Simulation summary

Q: What does HSE06 ΔSCF on r2SCAN+rVV10 geometries give for a Sb atom (in C4H12N2Sb; bonded to 2 N, and to O of the surface) of the adsorbed product of the step O-H* + Sb(NMe2)3 → O-Sb(NMe2)2* + HNMe2 on hydroxylated α-Al2O3(0001) surface with 15.3 bridging OH groups per nm² (surface concentration Γ = 0.73 nm⁻²) (remark: its lab check passed, but had no case like this; its calibration, in a metal, may not carry over; the product may have lower forms; less sure, as electrons probably drifted into a level that the hole pulls down)?
A: The core-level Sb 3d5/2 binding energy (from the vacuum level of the adsorbate-free surface, calibrated to one measured line) is 534.16 eV.

Q: What does HSE06 ΔSCF on r2SCAN+rVV10 geometries give for a Sb atom (in C4H10O2Sb; bonded to 2 O, and to Si of the surface) of the adsorbed product of the step Si-H* + Sb(OEt)3 → Si-Sb(OEt)2* + EtOH on dimerized Si(100) (2×1) with a monolayer of H, one on each dimer atom (surface concentration Γ = 0.85 nm⁻²) (remark: its lab check passed, but had no case like this; its calibration, in a metal, may not carry over; the product may have lower forms; less sure, as electrons probably drifted into a level that the hole pulls down)?
A: The core-level Sb 3d5/2 binding energy (from the vacuum level of the adsorbate-free surface, calibrated to one measured line) is 533.95 eV.